First-principles data

In hopping between interstitial positions in tungsten mononitride (WN) in Pm-3m was studied in DFT-r2SCAN, where its Q_B(In, TS) from Bader charge analysis equals 0.14 e, its m_In at the TS equals 0 Bohr magnetons, its defect relaxation volume in the saddle-point configuration equals 23.3 Å³, its closest In-W contact in the saddle-point configuration equals 2.44 Å and its closest In-N contact in the saddle-point configuration equals 2.86 Å.